DFT results

formula	space group	system	functional	remark	calculated bandgap energy [eV]
TaV5CrGa	Pmm2	-	hybrid DFT (HSE06)	-	0.0
Ba4Cu2O4IClBr2	Amm2	-	DFT (PBEsol)	doubtful: it relaxed to a cell whose proportions differ from the given one's by over 8%	0.0
CuO(100) surface	I4/m, No. 87	thickness t = 6.8 Å	DFT (r2SCAN)	-	0.0
ZnAgZr4(110) surface	P4/mmm, No. 123	thickness t = 4.6 Å	hybrid DFT (HSE06)	-	0.0
PbYbLi	-	(11-20) thin film, about 10 Å thick, with silver in place of the outermost lithium	hybrid DFT (HSE06)	-	0.0
Ga2Hf6N	Fm-3m, No. 225	-	hybrid DFT (HSE06)	-	0.0
Zn2CdS3	Cmc21, No. 36	-	PBEsol+D3	-	1.7
CuYbAs2(100) surface	P4/nmm, No. 129	thickness t = 5.8 Å	DFT (PBEsol)	-	0.0
Al2Sc2La(100) surface	P4/mbm, No. 127	thickness t = 4.3 Å	HISS+SOC	-	0.0
SnGaCu2La(100) surface	P4/nmm, No. 129	thickness t = 6.6 Å	hybrid DFT (HSE06)	-	0.0
Y4RuNi3	P4/mmm	-	r2SCAN+rVV10	-	0.0
Cu3AsTe4(010) surface	Pmn21, No. 31	thickness t = 14.3 Å	hybrid DFT (HSE06)	-	0.0
Zn5Co6Hf	-	(010) thin film, ~12 Å slab cut parallel to the {110} planes of the cubic parent structure	hybrid DFT (HSE06)	-	0.0
Co3ZrHf2(110) surface	P4/mmm, No. 123	thickness t = 6.6 Å	hybrid DFT (HSE06)	-	0.0
Ni12Co2Mn	C2/m, No. 12	-	PBEsol+DMFT	-	0.0
NiAlMo8W2	P-1, No. 2	-	DFT (PBEsol)	-	0.0
Ni2CoMo3Si3(100) surface	Imm2, No. 44	thickness t = 7.4 Å	hybrid DFT (HSE06)	-	0.0
Al4Cu5(110) surface	I4/mmm, No. 139	thickness t = 11.1 Å	hybrid DFT (HSE06)	-	0.0
AgCo3Ir2(11-20) surface	P3m1, No. 156	thickness t = 4.0 Å	DFT (r2SCAN)	-	0.0
PbCdRbCs	Ama2, No. 40	-	PBEsol+D3(BJ)	doubtful: the gap is so narrow that the bands may be crossed or inverted	0.1
Mn3Ta2Hf	-	(110) thin film, thickness ≈ 9 Å	DFT (r2SCAN)	-	0.0
W2VGeSi5	Fmm2, No. 42	-	hybrid DFT (HSE06)	-	0.0
avogadrite (KBF4)	Pnma, No. 62	-	DFT (PBEsol)	-	8.1
Gd2SCl4	C2/c, No. 15	-	HISS	-	5.0